Simulation summary

1. O(ads) on Rh(211) precovered with C5H5 at 1.7 groups/nm², 1.78 nm² surface supercell: r²SCAN+rVV10//rev-vdW-DF2 (remark: the same calculation in rev-vdW-DF2 missed its lab check on clean surfaces; the search may have missed a lower arrangement of the layer; the slab's lower magnetic state isn't used; the clean surface's cell may differ in width) change in E_ads with respect to the pristine surface (positive = less strongly bound) -0.08 eV
2. HCOO adsorbed on Ru(0001) precovered with 1.3 PhEt per nm², 1.59 nm² cell, PhEt: ethylbenzene: RPBE//rev-vdW-DF2 (remark: the same calculation in rev-vdW-DF2 missed its lab check on clean surfaces; the clean surface's cell may differ in width) change in E_ads with respect to the pristine surface (positive = less strongly bound) 0.01 eV
3. HCOOH(ads) on Cl-precovered Mo(110) with an Cl areal density of 8.9 × 10^14 cm⁻², 1.12 nm² surface supercell: r²SCAN+rVV10//rev-vdW-DF2 (remark: the same calculation in rev-vdW-DF2 missed its lab check on clean surfaces; it binds differently on the clean surface) change in E_ads with respect to the pristine surface (positive = less strongly bound) 1.65 eV